| formula | space group | system | functional | remark | result |
|---|---|---|---|---|---|
| NiSi2 | Fm-3m | (110) in-plane biaxial strain of -0.75% | HSE06 | - | lowest zone-center optical phonon frequency (negative if imaginary) 309.3 cm^-1 |
| Ag2ZnTiS4 | I-4 | - | HSE06 | - | theoretical lowest direct band-gap energy E_dir 2.577 eV; directionally averaged hole effective mass (harmonic mean) 1.047 mₑ |
| Sr2MnPbTe4 | P2/m | - | DD-RSH-CAM | - | total magnetic moment per atom 0.62 μB/atom |
| Fe3N2 | I4/mmm | uniaxial [100] strain of -0.75% | r2SCAN | not the ground state | total magnetic moment per atom 0.00 μB/atom |
| CaMg2S3 | P-3m1 | - | r2SCAN | - | electron band mass 0.49 mₑ |
| Nd2BiO2 | I4/mmm | - | PBEsol | - | volume 21.0 Å3/atom |
| NbOsSb | F-43m | - | PBEsol+DMFT | - | maximum long-time d-shell magnetic moment in the paramagnetic phase 0.000 μ_B; instantaneous d-shell moment (maximum over sites) 1.671 μ_B |
| PbZn3Se2Te2 | Amm2 | - | PET-MAD-S 1.6 (machine-learned potential) | - | G_Hill 19.95 GPa; Hill-averaged Young's modulus 51.70 GPa; Voigt-Reuss-Hill Poisson ratio ν_VRH 0.295; longitudinal acoustic velocity (polycrystalline average) 3.381 km/s; polycrystalline shear wave velocity 1.821 km/s; ΘD (elastic) 198.9 K |
| CuHg2ScSe4 | I-4 | - | PBEsol | - | bulk modulus K 58 GPa |
| ZrReSi | P-62m | - | MACE-MPA-0 (machine-learned potential) | - | ΔHf -0.76 eV atom⁻¹ |
| AgPbBr3 | Pm | - | PBEsol | - | theoretical electronic band gap 2.13 eV |
| 4H-SnSe2 | P63mc | - | r2SCAN+rVV10 | without LO-TO splitting | highest Γ-point phonon frequency 258 cm^-1 |
| Pt2B | Pnnm | - | MS-B86bl | - | volume 12.9 Å3/atom |
| NbPd2Al | P4/mmm | P = 8 GPa | LDA | - | theoretical electronic band gap 0.00 eV |
| LaRu2GeP | I4mm | - | BLYP | - | theoretical electronic band gap 0.00 eV |
| La5AgS8 | F-43m | - | PBEsol | - | theoretical electronic band gap 2.00 eV |
| GaBNP | P3m1 | at 6 GPa | HSE06 | - | theoretical electronic band gap 1.58 eV |
| Sr5Se4Te | I4/m | - | PBEsol | - | lowest zone-center optical phonon frequency (negative if imaginary) 62.70 cm^-1; mean high-frequency relative permittivity 5.580; lattice thermal conductivity at 300 K, averaged over x, y and z 6.442 W/(m K); phonon thermal conductivity perpendicular to the c-axis at 300 K 6.168 W/(m K); lattice contribution to the c-axis thermal conductivity at 300 K 6.990 W/(m K); directionally averaged lattice thermal conductivity at 300 K without isotope scattering 6.603 W/(m K) |
| Sc2TiInN | P4/mmm | - | PET-OMat-S (machine-learned potential) | - | volume 16.9 Å3/atom |
| Ba3HfSn2O9 | P-3m1 | - | PBEsol | - | bulk modulus K 160 GPa |
| CuH4WNS4 | I-4 | - | rVV10 | - | lowest zone-center optical phonon frequency (negative if imaginary) -191.6 cm^-1 |
| Na2LaSbTe4 | P2/m | - | r2SCAN | - | volume 33.5 Å3/atom |
| NbMoSi4 | C2/m | - | r2SCAN | - | lowest zone-center optical phonon frequency (negative if imaginary) 199.4 cm^-1 |
| Ta2W3V4 | P-3m1 | - | PBEsol | - | lowest zone-center optical phonon frequency (negative if imaginary) 101.6 cm^-1; phonon-limited in-plane resistivity ρab at 300 K 13.24 μΩ cm; ρph(300 K) along c 14.29 μΩ cm; electron-phonon coupling strength λ 0.628; electron mean free path (EMFP) at 300 K 4.704 nm |
| CuGePS | R3m | +2.25% [1-100]/[11-20] shear strain | r2SCAN | - | theoretical electronic band gap 0.00 eV |
| LiAlGe | F-43m | - | LDA | - | near-Fermi-level density of states (DOS, window half-width ≈ 0.2 eV) 0.031 states/eV per atom; G_Hill 54.32 GPa; Hill-averaged Young's modulus 127.0 GPa; C11 126.8 GPa; C12 32.57 GPa; C44 59.72 GPa |
| PtCuAl2 | P-6m2 | - | HSE06 | - | volume 14.5 Å3/atom |
| K2CaPbBr6 | R3 | - | PET-OMAD-S (machine-learned potential) | - | bulk modulus K 20 GPa |
| Mo2Sn3Sb | Fmm2 | - | HSE06 | - | volume 20.4 Å3/atom |
| CsTlO2 | R-3m | -1.5% biaxial strain in the (0001) plane | LDA | - | strain energy per atom 4.791 meV atom⁻¹; average in-plane stress (tensile positive) -3.033 GPa |
| Be3ZnSe4 | P-43m | P = 10 GPa | r2SCAN | - | volume 16.7 Å3/atom |
| TiWGeSi3 | P4mm | - | r2SCAN+SOC | - | volume 14.1 Å3/atom |